DFT results

crystal; symmetry; functional; result
orthorhombic Tl2CuCl3F; Cmmm; r2SCAN; "conduction-band effective mass along c 3.4 m_0; conduction-band effective mass along b 17 m_0"
trigonal GaGeSb; P-3m1; r2SCAN+rVV10; "number of 4p electrons per germanium atom in filled states 2.6; mean energy of the filled germanium 4p states measured from the Fermi level -3.88 eV; number of 5s electrons per antimony atom in filled states 1.4; mean energy of the filled antimony 5s states measured from the Fermi level -9.72 eV; number of 5p electrons per antimony atom in filled states 3.3; mean energy of the filled antimony 5p states measured from the Fermi level -3.13 eV"
Ca5Ir3O12; P-62m; r2SCAN; "average volume of calcium atoms by Bader partitioning 11.3 Å³; average volume of iridium atoms by Bader partitioning 12.4 Å³; average volume of oxygen atoms by Bader partitioning 12.6 Å³"
Sr2Ir3PdGa4; P-4m2; r2SCAN; calculated band gap 0.00 eV
monoclinic Pd3Pt3Ag2; C2/m; r2SCAN; "ratio of absorption cross-section to particle volume for a small sphere suspended in water at wavelengths of 400 to 700 nm 16 μm²/μm³; ratio of absorption cross-section to particle volume for a small sphere suspended in water at wavelengths of 700 to 1350 nm 3.0 μm²/μm³"
GdCoAl4Si2; P4/mmm; r2SCAN; average volume per atom 16.7 Å3/atom
orthorhombic ZrCuAu2; Pmmn; r2SCAN; "elastic stiffness C11 239 GPa; elastic stiffness C12 98.0 GPa; elastic stiffness C13 123 GPa; elastic stiffness C22 194 GPa; elastic stiffness C23 146 GPa; elastic stiffness C33 230 GPa"
tetragonal LaMn2Si2C; P4/mmm; r2SCAN; formation enthalpy -0.42 eV atom⁻¹
tetragonal CrPt9Zn2; P4/mmm; r2SCAN; "electric field gradient Vzz at Cr 1.98 ×10²¹ V/m²; asymmetry parameter of the electric field gradient at Cr 0.24; Cr quadrupolar coupling constant CQ (absolute value) 7.18 MHz; highest ν_NQR(Cr) 3.62 MHz; electric field gradient Vzz at Zn 0.12 ×10²¹ V/m²; asymmetry parameter of the electric field gradient at Zn 0.59"
rhombohedral Rb3Np3ZrSe8; R-3m; r2SCAN+rVV10; formation enthalpy -1.75 eV atom⁻¹
tetragonal AgAuIn4; P4/mmm; r2SCAN; "width of the hyperbolic frequency range 0.00 eV; mean imaginary dielectric constant ε₂ due to interband transitions at wavelengths of 800 to 2500 nm 30"
hexagonal LaNiZn; P-62m; r2SCAN; "interband ε2 at 0.5 eV 92; interband ε2 at 0.75 eV 58; interband ε2 at 1 eV 34; interband ε2 at 1.25 eV 36; interband ε2 at 1.5 eV 23; interband ε2 at 2 eV 22"
Hf4Zn3Ga; Pmm2; r2SCAN; "number of 4p electrons per gallium atom in filled states 2.7; mean energy of the filled gallium 4p states measured from the Fermi level -2.78 eV"
rhombohedral Sr3Mg7Zn2; R-3m; r2SCAN; "elastic stiffness C11 51.9 GPa; elastic stiffness C12 17.9 GPa; elastic stiffness C13 21.1 GPa; elastic stiffness C33 60.5 GPa; elastic stiffness C44 22.7 GPa; elastic stiffness C14 2.3 GPa"
monoclinic Sr2HfVO6; C2/m; r2SCAN+U; V-site μ_spin magnitude (incl. SOC) 0.77 Bohr magnetons
orthorhombic LiTiO2; Fddd; r2SCAN+U; "elastic stiffness C44 95.5 GPa; elastic stiffness C55 71.4 GPa; elastic stiffness C66 66.6 GPa"